First-principles data

Compound & Symmetry & System & Functional & Remark & Result \\
\hline
zinc-blende GaSb & F-43m & Cr on Ga's site, in its lowest form at each charge & HSE & not checked against measurements & ΔE^f (q = 0, hydrostatic, ΔV/V$_{0}$ = -1.5%) 12 meV; ΔE^f (q = 0, hydrostatic, ΔV/V$_{0}$ = +1.5%) -13 meV; E$_{f}$(ε) − E$_{f}$(0) for charge state q = 0, biaxial strain ε = -2% in the (001) plane, most favorable orientation -123 meV; change in defect formation energy at -1% strain under uniaxial stress along [110] for charge state 0, most favorable orientation -18 meV; change in defect formation energy at +1% strain under uniaxial stress along [110] for charge state 0, most favorable orientation -56 meV \\
otherwise H-terminated Ge(001)-(2×1) & - & reaction SiH3CH3(g) → SiH3* + CH3* (dissociative adsorption; SiH3 goes to the Sn atom and CH3 to the Ge atom) at neighbouring atoms of two dimers in one row (bare Ge and bare Sn), 2.56 nm² surface cell & transition-state theory on rev-vdW-DF2//r²SCAN+rVV10 & r2SCAN+rVV10 missed its lab check on barriers & log10(rate/s⁻¹) per free site from the gas at 1 Torr, 300 °C -8.0; log10(rate/s⁻¹) per free site from the gas at 1 Torr, 400 °C -6.7; log10(rate/s⁻¹) per free site from the gas at 1 Torr, 500 °C -5.6; log10 of the rate coefficient in s⁻¹ for crossing the barrier out of the adsorbed state at 300 °C -0.8; log10 of the rate coefficient in s⁻¹ for crossing the barrier out of the adsorbed state at 400 °C 1.1; log10 of the rate coefficient in s⁻¹ for crossing the barrier out of the adsorbed state at 500 °C 2.5 \\
amorphous In-Ga-O with In:Ga = 1:1 & - & H atom (of a hydroxyl; nearest O at 1.040 and 1.44 Å; its O has Ga at 1.89 Å (which has 4 O), In at 2.16 Å (5 O), In at 2.61 Å (6 O)) at interstitial H (charge +1; as a hydroxyl; nearest metals Ga at 2.4 Å, Ga at 2.7 Å, In at 2.8 Å, In at 2.8 Å and In at 2.8 Å) & LAK on r²SCAN geometries & such values missed their lab check, which had only other elements; a learned potential made the glass & NQCC C_Q for ²H 0.111 MHz; η (EFG) 0.10 \\
4H-silicon carbide & - & S on the C site next to a vacant Si site, 4H polytype, charge 0, spin 1, on the hexagonal site of C and the hexagonal site of Si, about Cs symmetry, nucleus: S with 3 Si at 2.16 to 2.17 Å, part of the defect, 3.04 Å from the atom with the most spin & r²SCAN on HSE06 geometries & - & ³³S nuclear quadrupole coupling constant 11.4 MHz; integrated spin magnetization in the atom's Voronoi volume 0.023 electrons \\
amorphous SiO$_{2}$ (4.1 F nm⁻²) & - & ligand transfer F* + Ga(CH3)3 → CH3* + GaF(CH3)2, which hands CH3 to a top Si atom (originally bonded to 3 O and 1 F), 1.45 nm² surface cell & r²SCAN+rVV10 & this method missed its lab check on barriers; one patch of a glass that a learned potential made; the surface is metastable, as it has a lower form & activation energy from the adsorbed state 1.33 eV; transition state energy with respect to the separated reactants 0.71 eV; reverse reaction barrier with the products still adsorbed 1.26 eV; E$_{a}$,overall (largest rise from any state to a later one, incl. desorption) 1.33 eV \\
h-boron nitride & - & Be on the B site next to Be on the B site, at the measured lattice, charge -1, spin 1/2, about C2 symmetry, nucleus: B with 3 N at 1.42 to 1.45 Å, 3.13 Å from the atom with the most spin & r²SCAN on HSE06 geometries & in a test radical the isotropic part was over 25% off the all-electron value & isotropic component of the boron-11 hyperfine interaction -0.89 MHz; A$_{dip}$(¹¹B) (A∥ = A$_{iso}$ + 2A_dip) -0.54 MHz \\
hexagonal cobalt & P6$_{3}$/mmc & uniaxial strain ⊥ (10$\bar{1}$0), zero transverse strain & GGA-PBEsol & past the first instability in PBEsol & E$_{strain}$ at tensile strain ε = 33% 645.6 meV per atom; E$_{strain}$ at tensile strain ε = 36% 719.1 meV per atom \\
Σ7 (321) symmetric tilt boundary about [$\bar{1}$11] in CsCl-type NiAl with ruthenium in place of nickel & - & boundary loaded with 1.09 solute atoms per nm² & r²SCAN & - & minimum Ru-Al internuclear distance 2.45 Å; minimum Ru-Ni internuclear distance 2.78 Å; Q$_{Bader}$ of solute Ru -2.51 e; additional expansion perpendicular to the boundary plane vs. the clean boundary 0.01 Å \\